Formula  Symmetry  Functional  Result
tetragonal LaPuZn2As2O2  P4mm, No. 99  r2SCAN shifted to the HSE06 gap  refractive index for 589 nm light polarised normal to the c axis 3.40; refractive index nc at 589 nm 3.26
monoclinic KPbVO5 (potassium lead vanadium oxide)  C2/c, No. 15  r2SCAN shifted to the HSE06 gap  refractive index nearly perpendicular to (100) at a wavelength of 589 nm 2.05; n (E ∥ b, λ = 589 nm) 2.16; refractive index at 589 nm at 7° to the c axis 2.20
rhombohedral K2PbMnI6 (potassium lead manganese iodide)  R-3, No. 148  r2SCAN+U+rVV10 shifted to the HSE06 gap  refractive index for 589 nm light polarised normal to the c axis 2.28; refractive index nc at 589 nm 2.25
monoclinic K4P2S6  P21/c, No. 14  r2SCAN+rVV10 shifted to the HSE06 gap  refractive index for 589 nm light polarised at an angle of 8° to the a-axis 1.99; refractive index n for 589 nm light polarised almost normal to the a–b plane 2.05; n (E ∥ b, λ = 589 nm) 2.06
tetragonal CdTh(AsO4)2  I-4m2, No. 119  r2SCAN shifted to the HSE06 gap  refractive index for 589 nm light polarised normal to the c axis 1.83; refractive index nc at 589 nm 1.91
monoclinic LiBa2ReN4 (lithium barium rhenium nitride)  P21/m, No. 11  r2SCAN shifted to the HSE06 gap  n (E ∥ b, λ = 589 nm) 2.42; refractive index nearly perpendicular to (100) at a wavelength of 589 nm 2.46; refractive index at 589 nm at 8° to the c axis 2.48
hexagonal WMo3Te2Se6  P-6m2, No. 187  r2SCAN+rVV10 shifted to the HSE06 gap  refractive index for 589 nm light polarised normal to the c axis 4.74; refractive index nc at 589 nm 3.66
rhombohedral Na2Co3Cl8 (sodium cobalt chloride)  R-3m, No. 166  r2SCAN+U shifted to the HSE06 gap  refractive index for 589 nm light polarised normal to the c axis 1.78; refractive index nc at 589 nm 1.75
rhombohedral K3CeDy3Se8 (potassium cerium dysprosium selenide)  R-3m, No. 166  r2SCAN+rVV10 shifted to the HSE06 gap  refractive index for 589 nm light polarised normal to the c axis 2.66; refractive index nc at 589 nm 2.27
BaGdCuTeSe2  Cmcm  r2SCAN+rVV10 shifted to the HSE06 gap  refractive index at 589 nm for light polarized along a 2.95; n (E ∥ b, λ = 589 nm) 2.83; refractive index nc at 589 nm 2.99
tetragonal Cs2USCl5  I4mm, No. 107  r2SCAN+U shifted to the HSE06 gap  refractive index for 589 nm light polarised normal to the c axis 1.80; refractive index nc at 589 nm 1.99
orthorhombic La2AuAlSe5 (lanthanum gold aluminum selenide)  Cmc21, No. 36  r2SCAN+rVV10 shifted to the HSE06 gap  refractive index at 589 nm for light polarized along a 3.44; n (E ∥ b, λ = 589 nm) 3.28; refractive index nc at 589 nm 3.35
triclinic C11H7NO6  P-1, No. 2  r2SCAN+rVV10 shifted to the HSE06 gap  refractive index for 589 nm light polarised at an angle of 26° to the a-axis 1.54; n (λ = 589 nm, E at 13° to b) 2.04; refractive index at 589 nm at 34° to the c axis 2.28
rhombohedral NaLi2TlBr6 (sodium lithium thallium bromide)  R3, No. 146  r2SCAN+rVV10 shifted to the HSE06 gap  refractive index for 589 nm light polarised normal to the c axis 2.19; refractive index nc at 589 nm 2.17
orthorhombic SrCuScSe3 (strontium copper scandium selenide)  Pnma, No. 62  r2SCAN shifted to the HSE06 gap  refractive index at 589 nm for light polarized along a 2.77; n (E ∥ b, λ = 589 nm) 2.94; refractive index nc at 589 nm 3.17
rhombohedral CoAlO3 (cobalt aluminum oxide)  R-3, No. 148  r2SCAN+U shifted to the HSE06 gap  refractive index for 589 nm light polarised normal to the c axis 2.20; refractive index nc at 589 nm 2.24